| Crystal | Space group | Case | Theory | Remark | Result | lab value |
|---|---|---|---|---|---|---|
| CuBi3GeSe7 | P6_3 | - | r2SCAN meta-GGA | doubtful | hole mass (harmonic mean over directions) 1.730 m_e | - |
| TeSe3O8 | C2 | - | r2SCAN meta-GGA | doubtful | hole mass (harmonic mean over directions) 2.294 m_e | - |
| HfH2Se2 | C2/m | - | r2SCAN meta-GGA | - | hole mass (harmonic mean over directions) 0.298 m_e | - |
| CdPb2S3 | Cmcm | - | r2SCAN meta-GGA | - | hole mass (harmonic mean over directions) 0.418 m_e | - |
| Al2Ag2SO3 | C2 | - | HSE06 hybrid DFT | - | hole mass (harmonic mean over directions) 1.758 m_e | - |
| NbSe2IBr | P-1 | nanosheet, layer count 2 | DFT-LDA | doubtful | hole mass (harmonic mean over directions) 1.581 m_e | - |
| ScSiSe3 | R-3 | nanosheet, layer count 2 | rVV10 | - | hole mass (harmonic mean over directions) 0.308 m_e | - |
| Cd5Zn3Hg2S4Se6 | Cm | - | DFT (PBEsol) | doubtful: the gap is so narrow that the bands may be inverted | hole mass (harmonic mean over directions) 0.130 m_e | - |
| PbAt2 | P6_3mc | nanosheet, layer count 2 | mBEEF | - | hole mass (harmonic mean over directions) 1.225 m_e | - |
| ScSeCl | Pmmn | nanosheet, layer count 3 | rVV10 | - | hole mass (harmonic mean over directions) 0.352 m_e | - |
| HfTeHI | R3m | nanosheet, layer count 2 | r2SCAN+D3(BJ) | - | hole mass (harmonic mean over directions) 0.670 m_e | - |
| GaAl3InSb5 | Cm | - | r2SCAN meta-GGA | - | hole mass (harmonic mean over directions) 0.163 m_e; median energy of the optical transitions 3.686 eV; energy of mixing from InAl4Sb5 and InGa4Sb5 in the Imm2 structure 1.374 meV/atom | - |
| Al5P4As | Cm | - | DFT-LDA | - | hole mass (harmonic mean over directions) 0.360 m_e | - |
| Te2Se | P6_3mc | nanosheet, 1-layer-thick film | r2SCAN+D4 | - | hole mass (harmonic mean over directions) 0.622 m_e | - |
| Pb3MgS4 | R-3m | - | DFT (PBEsol) | doubtful: the gap is so narrow that the bands may be inverted | hole mass (harmonic mean over directions) 0.179 m_e | - |
| ZnHgCd2S4 | I-42m | - | HSE06 hybrid DFT | - | hole mass (harmonic mean over directions) 0.337 m_e | - |
| InGaS2 | C2/c | - | r2SCAN-L | - | hole mass (harmonic mean over directions) 0.617 m_e | - |
| SnCs2Cl2At2 | I4/mmm | - | r2SCAN meta-GGA | - | hole mass (harmonic mean over directions) 0.330 m_e | - |
| Bi2Te3 | Pnma | - | rVV10 | - | hole mass (harmonic mean over directions) 0.160 m_e | Bi2Te3 (R-3m): hole mass 0.21 m_e (300 K) |
| SrZrSbAsO8 | Cm | - | DFT (PBEsol) | doubtful | hole mass (harmonic mean over directions) 3.900 m_e | - |
| Ga3BP4 | Pmm2 | - | r2SCAN meta-GGA | - | hole mass (harmonic mean over directions) 0.242 m_e; shear modulus (Hill average) 70.57 GPa; Young's modulus (Hill average) 171.4 GPa; Poisson's ratio (Hill average) 0.214; Vickers hardness (empirical estimate) 10.65 GPa; longitudinal speed of sound in a polycrystal 6.965 km/s | - |
| Cs4AsP5 | Cm | - | r2SCAN meta-GGA | - | hole mass (harmonic mean over directions) 0.811 m_e | - |
| ScK3H5F | P1 | - | DFT-LDA | doubtful | hole mass (harmonic mean over directions) 1.906 m_e | - |
| LaTaN2O | Fmmm | - | HSE06 hybrid DFT | doubtful | hole mass (harmonic mean over directions) 2.505 m_e | - |